formula, system, theory, remark, thermodynamic charge-state transition energy (-1/-2) from the valence band top of Si0.75Ge0.25 [eV]
vacant Si site near the interface between a SiO2 overlayer and Si0.75Ge0.25(001) constrained to the in-plane lattice of Si, 0.9 Å into the Si0.75Ge0.25 from interface 1, TASK, one site in one model; one charge is only metastable; the defect moves or rebonds away from this site; includes a wider rearrangement of the stack; its rebonding leaves an atom further out short of a bond; the same calculation in HSE06 missed its lab check, 1.21